First-principles data

r2SCAN predicts that MgIn6Sn (space group P4/mmm) has a volume-normalised absorption cross-section of a small spherical particle in water over 400–700 nm of 3.5 μm²/μm³ and a volume-normalised absorption cross-section of a small spherical particle in water over 700–1350 nm of 0.97 μm²/μm³. r2SCAN predicts that VWNiIr (space group Pmmm) has a volume-normalised absorption cross-section of a small spherical particle in water over 400–700 nm of 8.4 μm²/μm³ and a volume-normalised absorption cross-section of a small spherical particle in water over 700–1350 nm of 3.4 μm²/μm³. r2SCAN gives EuGe2-type CaSi$_{2}$ (space group P$\bar{3}$m1) a volume-normalised absorption cross-section of a small spherical particle in water over 400–700 nm of 8.8 μm²/μm³ and a volume-normalised absorption cross-section of a small spherical particle in water over 700–1350 nm of 2.3 μm²/μm³. r2SCAN predicts that tetragonal Bi1 Rh2 Sr5 (space group I4/mcm) has a volume-normalised absorption cross-section of a small spherical particle in water over 400–700 nm of 19 μm²/μm³ and a volume-normalised absorption cross-section of a small spherical particle in water over 700–1350 nm of 8.2 μm²/μm³. r2SCAN gives monoclinic Bi2 Mg8 Pt1 (space group C2/m) a volume-normalised absorption cross-section of a small spherical particle in water over 400–700 nm of 14 μm²/μm³ and a volume-normalised absorption cross-section of a small spherical particle in water over 700–1350 nm of 5.4 μm²/μm³. r2SCAN gives rhombohedral Ga2 La1 Ni4 Zn1 (space group R$\bar{3}$m) a volume-normalised absorption cross-section of a small spherical particle in water over 400–700 nm of 23 μm²/μm³ and a volume-normalised absorption cross-section of a small spherical particle in water over 700–1350 nm of 4.7 μm²/μm³. r2SCAN gives NiCuZn2 (space group P4/mmm) a volume-normalised absorption cross-section of a small spherical particle in water over 400–700 nm of 19 μm²/μm³ and a volume-normalised absorption cross-section of a small spherical particle in water over 700–1350 nm of 6.5 μm²/μm³. r2SCAN predicts that tetragonal Al3 Ga1 Ni2 (space group P$\bar{4}$m2) has a volume-normalised absorption cross-section of a small spherical particle in water over 400–700 nm of 23 μm²/μm³ and a volume-normalised absorption cross-section of a small spherical particle in water over 700–1350 nm of 1.9 μm²/μm³. r2SCAN predicts that hexagonal Al3 Ca3 Pt1 Sn2 (space group P$\bar{6}$2m) has a volume-normalised absorption cross-section of a small spherical particle in water over 400–700 nm of 16 μm²/μm³ and a volume-normalised absorption cross-section of a small spherical particle in water over 700–1350 nm of 3.7 μm²/μm³. r2SCAN gives tetragonal Ca2 N1 Pd1 Sr1 (space group P4/mmm) a volume-normalised absorption cross-section of a small spherical particle in water over 400–700 nm of 18 μm²/μm³ and a volume-normalised absorption cross-section of a small spherical particle in water over 700–1350 nm of 14 μm²/μm³. r2SCAN predicts that trigonal Al8 Ca3 La1 (space group P3m1) has a volume-normalised absorption cross-section of a small spherical particle in water over 400–700 nm of 14 μm²/μm³ and a volume-normalised absorption cross-section of a small spherical particle in water over 700–1350 nm of 4.9 μm²/μm³. r2SCAN gives tetragonal Au1 Ga2 La1 Pt1 (space group P4/nmm) a volume-normalised absorption cross-section of a small spherical particle in water over 400–700 nm of 23 μm²/μm³ and a volume-normalised absorption cross-section of a small spherical particle in water over 700–1350 nm of 5.5 μm²/μm³. r2SCAN predicts that tetragonal Ag1 Ca2 Sn4 Zn3 (space group P$\bar{4}$m2) has a volume-normalised absorption cross-section of a small spherical particle in water over 400–700 nm of 11 μm²/μm³ and a volume-normalised absorption cross-section of a small spherical particle in water over 700–1350 nm of 5.6 μm²/μm³. r2SCAN+rVV10 gives monoclinic Ag1 Sb4 (space group P2$_{1}$/c) a volume-normalised absorption cross-section of a small spherical particle in water over 400–700 nm of 11 μm²/μm³ and a volume-normalised absorption cross-section of a small spherical particle in water over 700–1350 nm of 5.0 μm²/μm³. r2SCAN predicts that Ta3Co (space group Pm-3n) has a volume-normalised absorption cross-section of a small spherical particle in water over 400–700 nm of 8.9 μm²/μm³ and a volume-normalised absorption cross-section of a small spherical particle in water over 700–1350 nm of 2.5 μm²/μm³. r2SCAN gives orthorhombic In1 O6 Pt3 (space group Cmmm) a volume-normalised absorption cross-section of a small spherical particle in water over 400–700 nm of 10 μm²/μm³ and a volume-normalised absorption cross-section of a small spherical particle in water over 700–1350 nm of 3.2 μm²/μm³. r2SCAN gives tetragonal Ir3 Pt1 Si4 Sr2 (space group P$\bar{4}$m2) a volume-normalised absorption cross-section of a small spherical particle in water over 400–700 nm of 23 μm²/μm³ and a volume-normalised absorption cross-section of a small spherical particle in water over 700–1350 nm of 4.7 μm²/μm³. r2SCAN predicts that BaGa12Ge4 (space group Im-3) has a volume-normalised absorption cross-section of a small spherical particle in water over 400–700 nm of 10 μm²/μm³ and a volume-normalised absorption cross-section of a small spherical particle in water over 700–1350 nm of 2.8 μm²/μm³. r2SCAN gives tetragonal Ni2 Ti1 Zn1 (space group P4/mmm) a volume-normalised absorption cross-section of a small spherical particle in water over 400–700 nm of 12 μm²/μm³ and a volume-normalised absorption cross-section of a small spherical particle in water over 700–1350 nm of 6.8 μm²/μm³. r2SCAN predicts that Zr5Co2Rh (space group I4/mcm) has a volume-normalised absorption cross-section of a small spherical particle in water over 400–700 nm of 13 μm²/μm³ and a volume-normalised absorption cross-section of a small spherical particle in water over 700–1350 nm of 4.0 μm²/μm³. r2SCAN predicts that hexagonal Cu2 Gd1 Zn3 (space group P6/mmm) has a volume-normalised absorption cross-section of a small spherical particle in water over 400–700 nm of 27 μm²/μm³ and a volume-normalised absorption cross-section of a small spherical particle in water over 700–1350 nm of 4.6 μm²/μm³. r2SCAN gives orthorhombic Bi1 C1 Ge1 Y4 (space group Cmcm) a volume-normalised absorption cross-section of a small spherical particle in water over 400–700 nm of 14 μm²/μm³ and a volume-normalised absorption cross-section of a small spherical particle in water over 700–1350 nm of 7.7 μm²/μm³. r2SCAN gives hexagonal Ca1 Mg3 Zn3 (space group P6$_{3}$/m) a volume-normalised absorption cross-section of a small spherical particle in water over 400–700 nm of 11 μm²/μm³ and a volume-normalised absorption cross-section of a small spherical particle in water over 700–1350 nm of 2.8 μm²/μm³. r2SCAN gives tetragonal Nb8 Ni2 Pd1 Sb4 (space group I$\bar{4}$2m) a volume-normalised absorption cross-section of a small spherical particle in water over 400–700 nm of 12 μm²/μm³ and a volume-normalised absorption cross-section of a small spherical particle in water over 700–1350 nm of 4.4 μm²/μm³. r2SCAN predicts that Mg2WB6 (space group P6/mmm) has a volume-normalised absorption cross-section of a small spherical particle in water over 400–700 nm of 11 μm²/μm³ and a volume-normalised absorption cross-section of a small spherical particle in water over 700–1350 nm of 6.5 μm²/μm³. r2SCAN predicts that Sc3ZnC4 (space group Immm) has a volume-normalised absorption cross-section of a small spherical particle in water over 400–700 nm of 19 μm²/μm³ and a volume-normalised absorption cross-section of a small spherical particle in water over 700–1350 nm of 8.2 μm²/μm³. r2SCAN gives hexagonal Al4 Au6 Ca1 (space group P$\bar{6}$m2) a volume-normalised absorption cross-section of a small spherical particle in water over 400–700 nm of 18 μm²/μm³ and a volume-normalised absorption cross-section of a small spherical particle in water over 700–1350 nm of 3.2 μm²/μm³. r2SCAN predicts that tetragonal Ba1 Ga2 Rh1 Zn1 (space group P4/mmm) has a volume-normalised absorption cross-section of a small spherical particle in water over 400–700 nm of 11 μm²/μm³ and a volume-normalised absorption cross-section of a small spherical particle in water over 700–1350 nm of 4.0 μm²/μm³. r2SCAN predicts that tetragonal Cu1 Mn1 Pd2 (space group I4/mmm) has a volume-normalised absorption cross-section of a small spherical particle in water over 400–700 nm of 12 μm²/μm³ and a volume-normalised absorption cross-section of a small spherical particle in water over 700–1350 nm of 5.5 μm²/μm³. r2SCAN predicts that ScTi4Rh5 (space group P4/mmm) has a volume-normalised absorption cross-section of a small spherical particle in water over 400–700 nm of 11 μm²/μm³ and a volume-normalised absorption cross-section of a small spherical particle in water over 700–1350 nm of 6.3 μm²/μm³. r2SCAN gives orthorhombic Co2 N1 (space group Pnnm) a volume-normalised absorption cross-section of a small spherical particle in water over 400–700 nm of 15 μm²/μm³ and a volume-normalised absorption cross-section of a small spherical particle in water over 700–1350 nm of 3.5 μm²/μm³. r2SCAN predicts that cubic Bi1 Rh3 (space group Pm$\bar{3}$m) has a volume-normalised absorption cross-section of a small spherical particle in water over 400–700 nm of 7.3 μm²/μm³ and a volume-normalised absorption cross-section of a small spherical particle in water over 700–1350 nm of 2.2 μm²/μm³.